reaction SiH2Cl* → SiH2* + Cl* on Si-terminated ZrSi2(021) (axes c < a < b); RPBE//rev-vdW-DF2 (remark: not checked against measurements); energy of reaction with all species adsorbed separately: -0.41 eV
α-quartz SiO2, complex formed by silicon-site magnesium and silicon-site magnesium, q = -2; r2SCAN (remark: such values missed their lab check); initial-state Si 2p BE shift vs. pristine bulk (one atom, 3.9 Å from defect center): -2.32 eV; initial-state Si 2p BE shift vs. pristine bulk (one atom, 4.7 Å from defect center): -2.24 eV
amorphous Si4O5N2, one Cl2 molecule, at one cell's bottleneck, in a ring of 6 Si, 1 N and 5 O atoms, centred 1.95 Å from the nearest atom of the undisturbed glass, closest contact Cl to O 2.65 Å, at the transition state; r²SCAN+rVV10 (remark: a learned potential made the glass; for the intact gas, which may also react with the glass); Bader charge q_mol of the molecule: -0.01 e; internuclear distance of the molecule's bond: 2.003 Å; max. atomic displ. (host atoms): 0.60 Å; deformation energy of the glass: 1.17 eV
reaction Co(EtCp)2(g) → Co(s) + 19/2 C(s) + 9/2 CH4(g); rev-vdW-DF2 (remark: this method missed its lab check, putting depositions too far uphill); electronic reaction energy ΔE_r: -5.18 eV; Gibbs reaction energy at 200 °C, all gases at 1 bar each: -7.31 eV; Gibbs reaction energy at 300 °C, all gases at 1 bar each: -7.70 eV; Gibbs reaction energy at 400 °C, all gases at 1 bar each: -8.08 eV
isolated neutral Li–Re atom pair, lowest state found, referenced to the free atoms; scalar-relativistic PBE0 (remark: not checked against measurements); interaction potential at an internuclear distance of 0.4 Å: 704.1 eV; interaction potential at an internuclear distance of 0.45 Å: 504.8 eV; interaction potential at an internuclear distance of 0.5 Å: 368.6 eV; interaction potential at an internuclear distance of 0.6 Å: 207.1 eV
amorphous In-Ga-O with In:Ga = 3:1, Ga atom (bonded to 4 O at 1.84 to 1.93 Å), undefected host, quenched structure no. 4; r²SCAN with semicore states (remark: such values missed their lab check; a learned potential made the glass; the sign means little, as η is near 1); ⁷¹Ga quadrupole coupling constant (C_Q): -14.2 MHz
the gas-phase ion-pair formation e⁻ + SiOCl(OH) → SiO(OH)⁺ + Cl⁻ + e⁻; PBE0-D3(BJ)//ωB97X-D3(BJ) (remark: not checked against measurements); thermochemical reaction threshold ΔE(0 K): 10.17 eV
dissociative (e,2e) ionization of gas-phase HfCl2(NH3) to NH3⁺ and neutral HfCl2; B2GP-PLYP-D3(BJ)//ωB97X-D3(BJ) (remark: not checked against measurements; spin-contaminated); thermochemical reaction threshold ΔE(0 K): 10.88 eV